r²SCAN+rVV10//rev-vdW-DF2 predicts that SiF overlayer on Mo(111) (surface cell area 1.2 nm²) (remark: a forced packing, past saturation) has a Ē_f per adsorbate (θ = 13.3 nm⁻², zero of energy: HF(g), SiH4(g), H2(g)) of -2.34 eV.
HSE06 on r²SCAN geometries gives the cubic stacking band of 4 layers on (0001) in gallium phosphide (GaP) (space group #186) (for the pair of interfaces, repeat distance 57 Å) (remark: not checked against measurements; a shift away from the gap comes only from the repetition) a calculated decrease in band gap of -0.024 eV, a valence band maximum relative to that of the perfect crystal of -0.011 eV and a CBM shift relative to the perfect crystal of 0.013 eV.
r²SCAN+rVV10//rev-vdW-DF2 gives CCHCO* → CHC* + CO* on Ni(111) (remark: not checked against measurements) an energy of reaction with all species adsorbed separately of -0.86 eV.
scalar-relativistic MP2 predicts that the isolated neutral Mg–Lu diatomic system (most stable electronic state found, E = 0 for the dissociated atoms) (remark: not checked against measurements) has a potential energy of interaction with the atoms 2 Å apart of 3.844 eV, a potential energy of interaction with the atoms 2.2 Å apart of 2.206 eV, a potential energy of interaction with the atoms 2.4 Å apart of 1.294 eV, a potential energy of interaction with the atoms 2.6 Å apart of 0.685 eV, a potential energy of interaction with the atoms 2.8 Å apart of 0.267 eV and a potential energy of interaction with the atoms 3 Å apart of 0.095 eV.
rev-vdW-DF2//r²SCAN+rVV10 gives a rearranged form of hydroxylated hexagonal La2O3(0001), with OH, after adsorbing 1.7 HCl per nm² (1.20 nm² cell) (remark: a rebuilt layer, which a real surface needn't reach) a ΔV_vac relative to the unmodified surface, referenced to the bulk-like potential in the slab interior of 1.03 eV.
harmonic transition-state theory on r²SCAN+rVV10//rev-vdW-DF2 gives the surface reaction CH3CH(CH2)CH3* → CH3C(CH2)CH3* + H* on the Al-terminated γ-TiAl(110) surface (remark: the same calculation in rev-vdW-DF2 missed its lab check on barriers; the slab's lower magnetic state isn't used) a log10 of the rate constant of the forward reaction in s⁻¹ at 200 °C of 4.6, a log10 of the rate constant of the forward reaction in s⁻¹ at 300 °C of 6.0, a log10 of the rate constant of the forward reaction in s⁻¹ at 400 °C of 7.0 and a log10 of the site-normalized backward rate constant in s⁻¹ at unit coverages, 300 °C of 2.5.
HSE06 on r²SCAN geometries predicts that an extra Zn atom in borosilicate glass with four B to 15 Si (mean over cells' lowest sites) (remark: not checked against measurements; the glass is a bond-switching model) has a (2+/+) thermodynamic transition level above the valence band edge of 3.03 eV and a (+/0) thermodynamic transition level above the valence band edge of 3.04 eV.
r²SCAN+rVV10 gives SiCl4 adsorption on fluorinated monoclinic ZrO2(001), bridging F coverage 7.5 nm⁻² (adsorbed without dissociation, 0.93/nm²) (remark: at best metastable, as a reacted form is lower in r2SCAN+rVV10) a Q_Bader(adsorbate), net of 0.04 e and a ΔE_vac on adsorption of -0.37 eV.
rev-vdW-DF2 gives adsorbed CHOH on Ir(111) with preadsorbed F at 11.6 atoms/nm² (surface cell area 1.03 nm²) a shortest C–Ir bond length between adsorbate and surface of 2.00 Å, an intramolecular C–H bond length of the adsorbed species of 1.10 Å, an intramolecular C–O bond length of the adsorbed species of 1.25 Å and an intramolecular O–H bond length of the adsorbed species of 1.06 Å.
r²SCAN gives interstitial Mo in amorphous Ti47N33O20 (initial guess: largest voids, structure relaxed, mean across sites) (remark: a learned potential made the glass) an electrons lost by Mo at its resting site (Bader analysis) of 0.84 e, a volume assigned to molybdenum at rest by Bader partitioning of the charge density of 15.7 Å³, an atomic magnetic moment of Mo at a local energy minimum of 0.0 μ_B and a nearest-neighbor distance of Mo in the relaxed structure of 2.06 Å.
r²SCAN predicts that Sn on Si's site in GeSi3 (space group P-4m2) (an ordered alloy, on the 2g site with 2 Si + 2 Ge neighbours at a mean 2.38 Å) (remark: may be far off, from a poor partition) has a tin Bader net charge at a total defect charge of 0 of 0.26 e.
HSE06 on r²SCAN geometries gives the nearest metal to an H on metal at an O vacancy holding one H (charge -1; with two electrons trapped on metals) in amorphous In-Ga oxide (In:Ga = 3:1) (remark: such values missed their lab check; a learned potential made the glass; most sites may ionize in a larger cell; some sites include a lasting rearrangement of the glass; most sites are probably less stable than at charge +1) an arithmetic mean of the unsigned ⁷¹Ga quadrupole couplings C_Q (eQV_zz/h) at 5 such gallium sites of 16.9 MHz, an absolute ⁷¹Ga C_Q (lowest of 5 sites where that metal is Ga) of 11.2 MHz, a magnitude of the strongest ⁷¹Ga NMR quadrupolar coupling C_Q among 5 such Ga sites of 23.6 MHz and a SD (1σ) of absolute ⁷¹Ga C_Q values (5 Ga sites) of 4.5 MHz.
r²SCAN+rVV10 gives cation-codoped polar orthorhombic ZrO2 containing Lu (12.5% of cation sites) and Ta (12.5% of cation sites) (fully relaxed Zr24Lu4Ta4O64 supercell, one special quasi-random structure) (remark: not checked against measurements) a unit-cell edge length a of 5.266 Å, a lattice constant b of 5.058 Å and a unit-cell edge c of 5.084 Å.
rev-vdW-DF2//r²SCAN+rVV10 gives CF3COOH on the mono-H-terminated diamond(100)-(2×1) surface, one H per dimer atom (adsorbed without dissociation, 0.99/nm²) (remark: not checked against measurements) an adsorption energy E_ads (negative = exothermic) of -0.26 eV.
transition-state theory with Eckart tunneling on ωB97M-V//ωB97X-D3(BJ) predicts that the gas-phase reaction HfCp2Cl2 + cyclo[NHSiH2NHSiH2] → Hf(cyclo[NSiH2NHSiH2])Cp2Cl + HCl (second reactant: a molecular model of a silazane ring of two Si; surface modeled: silicon nitride) (remark: not checked against measurements; a structure keeps a stray imaginary mode) has a log₁₀ reaction probability per collision (100 °C, high-pressure limit) of -10.9, a log₁₀ reaction probability per collision (200 °C, high-pressure limit) of -9.8, a log₁₀ reaction probability per collision (300 °C, high-pressure limit) of -9.1 and a log₁₀ reaction probability per collision (400 °C, high-pressure limit) of -8.7.
r²SCAN+rVV10 predicts that NF3 on the clean bixbyite In2O3(111) surface (adsorbed without dissociation, 0.56/nm²) (remark: at best metastable, as a reacted form is lower in r2SCAN+rVV10) has a surface deformation energy of 0.00 eV, an adsorbate distortion energy of 0.02 eV, an interaction energy of the deformed adsorbate and surface of -0.47 eV, a ΔEc,nl on adsorption (nonlocal dispersion term) of -0.21 eV, an adsorption-induced change in zero-point energy of 0.02 eV and a top harmonic vibrational wavenumber of the adsorbate of 1065 cm-1.
GGA-PBEsol predicts that wurtzite GaN doped with 16.7% Lu on the cation sites ((0001) film, biaxial strain ε = 0%, one quasi-random cation arrangement in a Ga40Lu8N48 cell) (remark: the same calculation in r2SCAN+rVV10 missed its lab check) has an ε∞ (E ⊥ c) of 6.13 and an electronic contribution-only relative permittivity ε∞,33, 3 ∥ c of 6.31.
r²SCAN gives a single Al self-diffusion hop by the vacancy mechanism in CuAl (space group #12) (2.87 Å hop from the 2d Al sublattice to the 4i Al site that has Cu as its closest atom at 2.43 Å, along (0.16, -0.5, -0.04) in crystal coordinates, cell setting with β = 125°) (remark: not checked against measurements) a migration energy Em of 0.34 eV and a saddle-point energy relative to the final state of the forward jump of 0.76 eV.
r²SCAN-D4//ωB97X-D3(BJ) gives the reaction SnH2(g) + e⁻ → SnH⁻(g) + H(g) (remark: not checked against measurements) a 0 K thermochemical threshold energy of 1.20 eV.
r²SCAN+rVV10 predicts that a gain peak (mostly the bend of OH bonded to Si) in the infrared difference spectrum (after less before, reacting groups only, field normal to the surface, 20 cm-1 line width) of the step O-H* + O-Hf(C5H5)(NMe2)2* → (O)2Hf(C5H5)(NMe2)* + HNMe2 (earlier: HfCp(NMe2)3 binds at O-H and loses NMe2 as HNMe2) on amorphous SiO2 with a surface OH density of 4.1 nm⁻² (cell area 1.5 nm²) (remark: not checked against measurements; one small patch, and a learned potential made the glass; the product may have lower forms) has an IR band strength gained per cell, quoted for a single line with the same peak height of 51 km/mol.
PBE0-D3(BJ) predicts that the gas-phase reaction ZnCl(OiPr) → ZnCl + OiPr has a reactant Zn-O distance to the leaving group of 1.759 Å, a Σ(Wiberg-Mayer bond orders) to the leaving ligand of 0.48, a relaxed force constant of the breaking bond of 353 N/m, a q_Bader(leaving ligand) in the reactant of -0.59 e and an electronic dissociation energy with fragments kept at their geometries in the reactant of 348 kJ mol⁻¹.
rev-vdW-DF2//r²SCAN+rVV10 gives the reaction Sn* + 2 BCl3(g) → [2 B in Sn's place, with 2 Cl adsorbed]* + SnCl4(g) at a top Sn atom (originally bonded to 5 O) on bare rutile-phase SnO2(110) slab (1.29 nm² surface cell) (remark: not checked against measurements; sensitive to the slab's thickness) a reaction energy for the conversion step of -3.88 eV.
GGA-PBEsol predicts that the band of the Si-C stretch of CH2 bonded to C and Si (mixed with the skeletal bend at Si bonded to C, two Cl and Si; one mode per cell) at the reacting site after the step Si-H* + Si(nPr)Cl3 → Si-Si(nPr)Cl2* + HCl on H-passivated Si(100)-2×1 surface made up of H–Si–Si–H dimers (cell area 1.2 nm²) (remark: the product may have lower forms) has a vibrational frequency in the harmonic approximation of 718 cm-1.
ωB97X-D3(BJ) predicts that gaseous WF4Cl2⁻ (doublet, anion of: dichlorotetrafluorotungsten) has a shortest W–F bond length (central atom to ligand) of 1.856 Å, a longest centre–ligand distance r_max(W–F) of 1.911 Å, a distance from central W to ligand Cl of 2.358 Å, a Cl–W–Cl valence angle of 92 degrees, a smallest Cl–W–F valence angle of 90 degrees and a maximum Cl–W–F valence angle of 178 degrees.